Li2ZnGeS4 (space group Pc) was studied in r2SCAN (remark: signs depend on the cell's orientation), where its piezoelectric tensor component e$_{11}$ equals -0.23 C m⁻², its piezoelectric tensor component e$_{12}$ equals 0.13 C m⁻², its piezoelectric tensor component e$_{13}$ equals 0.18 C m⁻², its piezoelectric tensor component e$_{15}$ equals -0.01 C m⁻², its piezoelectric tensor component e$_{24}$ equals 0.01 C m⁻² and its piezoelectric tensor component e$_{26}$ equals 0.14 C m⁻².
Pb$_{2}$ZrTiO$_{6}$ (lead zirconate titanate 50/50) (space group #99) was studied in r2SCAN (remark: signs depend on the cell's orientation), where its piezoelectric tensor component e$_{15}$ equals 6.64 C m⁻², its piezoelectric tensor component e$_{31}$ equals 0.94 C m⁻² and its piezoelectric tensor component e$_{33}$ equals 3.21 C m⁻².
Within r2SCAN, russellite bismuth tungsten oxide (remark: signs depend on the cell's orientation) is found to have a piezoelectric tensor component e$_{15}$ of -3.27 C m⁻², a piezoelectric tensor component e$_{24}$ of 0.23 C m⁻², a piezoelectric tensor component e$_{31}$ of -2.28 C m⁻², a piezoelectric tensor component e$_{32}$ of -0.99 C m⁻² and a piezoelectric tensor component e$_{33}$ of -3.30 C m⁻².
Within r2SCAN+U and HSE06, VO2 (space group P1) (remark: signs depend on the cell's orientation) is found to have a piezoelectric tensor component e$_{21}$ of 0.27 C m⁻², a piezoelectric tensor component e$_{22}$ of -0.24 C m⁻², a piezoelectric tensor component e$_{23}$ of 0.74 C m⁻², a piezoelectric tensor component e$_{24}$ of 0.11 C m⁻², a piezoelectric tensor component e$_{25}$ of 0.13 C m⁻² and a piezoelectric tensor component e$_{26}$ of -0.72 C m⁻².
Within r2SCAN and HSE06, BaCrO$_{6}$Se (space group #5) (remark: signs depend on the cell's orientation) is found to have a piezoelectric tensor component e$_{34}$ of 0.06 C m⁻² and a piezoelectric tensor component e$_{36}$ of 0.05 C m⁻².
CaO$_{6}$Sn$_{2}$Sr (space group #31) was studied in r2SCAN (remark: signs depend on the cell's orientation), where its piezoelectric tensor component e$_{15}$ equals -0.25 C m⁻², its piezoelectric tensor component e$_{24}$ equals -0.05 C m⁻², its piezoelectric tensor component e$_{31}$ equals 0.14 C m⁻², its piezoelectric tensor component e$_{32}$ equals -0.02 C m⁻² and its piezoelectric tensor component e$_{33}$ equals -0.29 C m⁻².
Within r2SCAN+U and HSE06, LiTiP$_{2}$O$_{7}$ (lithium titanium pyrophosphate) (space group #4) (remark: signs depend on the cell's orientation) is found to have a piezoelectric tensor component e$_{34}$ of 0.19 C m⁻² and a piezoelectric tensor component e$_{36}$ of -0.04 C m⁻².
Within r2SCAN, Ag2ZnSnS4 (space group I-42m) (remark: signs depend on the cell's orientation) is found to have a piezoelectric tensor component e$_{14}$ of 0.25 C m⁻² and a piezoelectric tensor component e$_{36}$ of 0.20 C m⁻².
Within r2SCAN, ordered BeSe$_{0.5}$S$_{0.5}$ (space group #122) (remark: signs depend on the cell's orientation) is found to have a piezoelectric tensor component e$_{14}$ of 0.25 C m⁻² and a piezoelectric tensor component e$_{36}$ of 0.25 C m⁻².
LaO$_{2}$SSc (space group #99) was studied in r2SCAN (remark: signs depend on the cell's orientation), where its piezoelectric tensor component e$_{15}$ equals 0.23 C m⁻², its piezoelectric tensor component e$_{31}$ equals 0.11 C m⁻² and its piezoelectric tensor component e$_{33}$ equals 0.77 C m⁻².
Within r2SCAN+rVV10 and r2SCAN, alpha-germanium(II) telluride (space group #160) (remark: signs depend on the cell's orientation) is found to have a piezoelectric tensor component e$_{15}$ of 2.71 C m⁻², a piezoelectric tensor component e$_{22}$ of -0.72 C m⁻², a piezoelectric tensor component e$_{31}$ of -0.21 C m⁻² and a piezoelectric tensor component e$_{33}$ of 1.74 C m⁻².
AsClHg$_{3}$S$_{4}$ (space group #186) was studied in r2SCAN (remark: signs depend on the cell's orientation), where its piezoelectric tensor component e$_{15}$ equals 0.05 C m⁻², its piezoelectric tensor component e$_{31}$ equals 0.12 C m⁻² and its piezoelectric tensor component e$_{33}$ equals 0.26 C m⁻².
Within r2SCAN, Hf$_{2}$Pt$_{4}$Sb$_{4}$Zr (space group #121) (remark: signs depend on the cell's orientation) is found to have a piezoelectric tensor component e$_{14}$ of 0.04 C m⁻² and a piezoelectric tensor component e$_{36}$ of 0.07 C m⁻².
kesterite-type copper zinc silicon selenide was studied in r2SCAN (remark: signs depend on the cell's orientation), where its piezoelectric tensor component e$_{14}$ equals -0.06 C m⁻², its piezoelectric tensor component e$_{15}$ equals 0.00 C m⁻², its piezoelectric tensor component e$_{31}$ equals -0.03 C m⁻² and its piezoelectric tensor component e$_{36}$ equals -0.01 C m⁻².
Na2ZnSiO4 (space group Pc) was studied in r2SCAN (remark: signs depend on the cell's orientation), where its piezoelectric tensor component e$_{31}$ equals 0.05 C m⁻², its piezoelectric tensor component e$_{32}$ equals -0.01 C m⁻², its piezoelectric tensor component e$_{33}$ equals -0.01 C m⁻² and its piezoelectric tensor component e$_{35}$ equals 0.33 C m⁻².
Ag$_{2}$CdGeS$_{4}$ (space group #121) was studied in r2SCAN (remark: signs depend on the cell's orientation), where its piezoelectric tensor component e$_{14}$ equals -0.32 C m⁻² and its piezoelectric tensor component e$_{36}$ equals -0.25 C m⁻².
BiFe$_{2}$InO$_{6}$ (space group #146) was studied in r2SCAN+U and HSE06 (remark: signs depend on the cell's orientation), where its piezoelectric tensor component e$_{11}$ equals -0.01 C m⁻², its piezoelectric tensor component e$_{14}$ equals 0.18 C m⁻², its piezoelectric tensor component e$_{15}$ equals 0.64 C m⁻², its piezoelectric tensor component e$_{22}$ equals 0.03 C m⁻², its piezoelectric tensor component e$_{31}$ equals 1.12 C m⁻² and its piezoelectric tensor component e$_{33}$ equals 2.00 C m⁻².
Within r2SCAN and HSE06, SrIrTeO6 (space group P312) (remark: signs depend on the cell's orientation) is found to have a piezoelectric tensor component e$_{14}$ of -0.04 C m⁻² and a piezoelectric tensor component e$_{22}$ of -0.10 C m⁻².
ordered CdTe$_{0.2}$Se$_{0.8}$ (space group #156) was studied in r2SCAN+rVV10 and r2SCAN (remark: signs depend on the cell's orientation), where its piezoelectric tensor component e$_{15}$ equals 0.13 C m⁻², its piezoelectric tensor component e$_{22}$ equals -0.02 C m⁻², its piezoelectric tensor component e$_{31}$ equals 0.15 C m⁻² and its piezoelectric tensor component e$_{33}$ equals -0.31 C m⁻².
Within r2SCAN, Li$_{2}$O$_{2}$ (dilithium peroxide) (space group #187) (remark: signs depend on the cell's orientation) is found to have a piezoelectric tensor component e$_{22}$ of -0.74 C m⁻².
AuPS$_{2}$ (space group #6) was studied in r2SCAN+rVV10 and r2SCAN (remark: signs depend on the cell's orientation), where its piezoelectric tensor component e$_{31}$ equals 0.12 C m⁻², its piezoelectric tensor component e$_{32}$ equals 0.07 C m⁻², its piezoelectric tensor component e$_{33}$ equals 0.06 C m⁻² and its piezoelectric tensor component e$_{35}$ equals 0.00 C m⁻².
Within r2SCAN and HSE06, IrO$_{6}$SrTi (space group #149) (remark: signs depend on the cell's orientation) is found to have a piezoelectric tensor component e$_{14}$ of -0.13 C m⁻² and a piezoelectric tensor component e$_{22}$ of 0.55 C m⁻².
SiC (carborundum) (space group #156) was studied in r2SCAN (remark: signs depend on the cell's orientation), where its piezoelectric tensor component e$_{15}$ equals 0.02 C m⁻², its piezoelectric tensor component e$_{22}$ equals 0.03 C m⁻², its piezoelectric tensor component e$_{31}$ equals -0.02 C m⁻² and its piezoelectric tensor component e$_{33}$ equals 0.06 C m⁻².
AsBa$_{4}$BiO (space group #107) was studied in r2SCAN+rVV10 and r2SCAN (remark: signs depend on the cell's orientation), where its piezoelectric tensor component e$_{15}$ equals 0.08 C m⁻², its piezoelectric tensor component e$_{31}$ equals -0.04 C m⁻² and its piezoelectric tensor component e$_{33}$ equals 0.31 C m⁻².
Within r2SCAN, chalcopyrite MgSiN2 (space group I-42d) (remark: signs depend on the cell's orientation) is found to have a piezoelectric tensor component e$_{14}$ of 0.51 C m⁻² and a piezoelectric tensor component e$_{36}$ of 1.24 C m⁻².
Within r2SCAN+rVV10 and r2SCAN, NbS$_{4}$Tl$_{3}$ (space group #217) (remark: signs depend on the cell's orientation) is found to have a piezoelectric tensor component e$_{14}$ of -0.50 C m⁻².
Within r2SCAN, AsPSiZn (space group #24) (remark: signs depend on the cell's orientation) is found to have a piezoelectric tensor component e$_{14}$ of 0.04 C m⁻², a piezoelectric tensor component e$_{25}$ of 0.04 C m⁻² and a piezoelectric tensor component e$_{36}$ of 0.12 C m⁻².
Within r2SCAN, FeHfRuSi (space group #216) (remark: signs depend on the cell's orientation) is found to have a piezoelectric tensor component e$_{14}$ of 0.28 C m⁻².
AsCdGeP (space group #24) was studied in r2SCAN (remark: signs depend on the cell's orientation), where its piezoelectric tensor component e$_{14}$ equals -0.10 C m⁻², its piezoelectric tensor component e$_{25}$ equals -0.09 C m⁻² and its piezoelectric tensor component e$_{36}$ equals 0.11 C m⁻².
La$_{5}$O$_{12}$V$_{2}$ (space group #5) was studied in PBEsol+U (remark: signs depend on the cell's orientation), where its piezoelectric tensor component e$_{34}$ equals 0.65 C m⁻² and its piezoelectric tensor component e$_{36}$ equals -0.14 C m⁻².
Within r2SCAN+U and HSE06, CrSO$_{4}$·3H$_{2}$O (space group #9) (remark: signs depend on the cell's orientation) is found to have a piezoelectric tensor component e$_{11}$ of -0.03 C m⁻², a piezoelectric tensor component e$_{12}$ of 0.10 C m⁻², a piezoelectric tensor component e$_{13}$ of -0.09 C m⁻², a piezoelectric tensor component e$_{15}$ of -0.08 C m⁻², a piezoelectric tensor component e$_{24}$ of -0.03 C m⁻² and a piezoelectric tensor component e$_{26}$ of -0.03 C m⁻².
Within r2SCAN+rVV10 and r2SCAN, Ba$_{2}$BiMgSb (space group #36) (remark: signs depend on the cell's orientation) is found to have a piezoelectric tensor component e$_{15}$ of -0.05 C m⁻², a piezoelectric tensor component e$_{24}$ of -0.24 C m⁻², a piezoelectric tensor component e$_{31}$ of -0.02 C m⁻², a piezoelectric tensor component e$_{32}$ of -0.34 C m⁻² and a piezoelectric tensor component e$_{33}$ of 0.54 C m⁻².